Rh (rhodium) [Fm-3m, no. 225], randomly placed Mg atoms on Rh sites, mean over directions with stationary atoms, 5.8 defects for every 100 sites of the host lattice by LDA + Kubo-Greenwood on PBEsol geometries => residual resistivity 19.1 μΩ cm, residual resistivity per defect concentration 3.3 μΩ cm per % of sites